[DFT (PBEsol)] Li2ZnGeO4 (space group Pmn21): electron effective mass = 0.38 m_e